DFT-PBE gives SiSn (P63mc) a lattice constant a of 4.273 Å, a lattice constant c of 7.037 Å, a density of 4.380 g/cm³, a mean distance to the nearest neighbour of 2.621 Å and a shortest distance between two atoms other than H of 2.621 Å.
PBE+D3(BJ) gives an As<sub>Te</sub> center in SbScSe<sub>2</sub>Te (No. 160) (1 in 7) a lattice constant a of 3.950 Å, a lattice constant c of 28.53 Å, a mean distance from the doped site to its 3 nearest neighbours of 2.634 Å and a change in volume per atom of -2.001 %.
DFT (r2SCAN) gives Cl substituting for O in thenardite (Na2SO4) (Fddd) (1 in 16) a lattice constant a of 6.384 Å, a lattice constant b of 10.21 Å, a lattice constant c of 12.04 Å, a mean distance from the doped site to its nearest neighbour of 2.526 Å and a change in volume per atom of 10.63 %.
DFT (r2SCAN) gives a vanadium substitutional on Cr in CrWCN (No. 25) (25% V) a lattice constant a of 2.741 Å, a lattice constant b of 2.817 Å, a lattice constant c of 4.846 Å, a mean distance from the doped site to its 6 nearest neighbours of 2.115 Å and a change in volume per atom of 0.815 %.
DFT-PBEsol gives a Ge<sub>As</sub> center in In<sub>3</sub>AsSb<sub>2</sub> (No. 156) (1 in 4) a lattice constant a of 4.502 Å, a lattice constant c of 11.09 Å, a mean distance from the doped site to its 4 nearest neighbours of 2.637 Å and a change in volume per atom of -0.164 %.
DFT (r2SCAN) predicts that WMo2 (Fmmm) has a lattice constant a of 3.159 Å, a lattice constant b of 4.479 Å, a lattice constant c of 13.39 Å, a density of 13.18 g/cm³, a mean distance to the nearest neighbour of 2.732 Å and a shortest distance between two atoms of 2.730 Å.
DFT-PBE gives a Sb<sub>Zn</sub> center in ordered Mg<sub>0.25</sub>Zn<sub>0.75</sub>O (No. 221) (1 in 12) a lattice constant a of 4.393 Å, a mean distance from the doped site to its 6 nearest neighbours of 2.295 Å and a change in volume per atom of 5.763 %.
DFT-PBEsol gives a Ni<sub>Fe</sub> center in CrFeB<sub>4</sub> (No. 187) (1 in 4) a lattice constant a of 2.790 Å, a lattice constant c of 6.897 Å, a mean distance from the doped site to its 8 nearest neighbours of 2.102 Å and a change in volume per atom of 0.808 %.
r2SCAN+rVV10 predicts that W<sub>3</sub>MoSe<sub>4</sub>Te<sub>4</sub> (No. 6) has a lattice constant a of 6.098 Å, a lattice constant b of 3.382 Å and a lattice constant c of 14.34 Å.
DFT-PBE predicts that MgZn2O3 (P3m1) (under +0.75% of biaxial strain in the (0001) plane ({111} on the underlying cubic axes)) has a lattice constant a of 3.295 Å and a lattice constant c of 7.932 Å.
DFT (r2SCAN) gives a Mg<sub>Al</sub> center (site 1 of 2) in Hg<sub>3</sub>Al<sub>2</sub>S<sub>6</sub> (No. 146) (1 in 6) a lattice constant a of 6.967 Å, a lattice constant c of 19.27 Å, a mean distance from the doped site to its 4 nearest neighbours of 2.471 Å and a change in volume per atom of -0.037 %.
DFT-PBE gives GaP (gallium(III) phosphide) (No. 166) a lattice constant a of 3.882 Å, a lattice constant c of 19.30 Å, a density of 3.983 g/cm³, a mean distance to the nearest neighbour of 2.311 Å and a shortest distance between two atoms of 2.219 Å. When GaP (zincblende, F-43m) is measured, the density is 4.13 g/cm³ (300 K).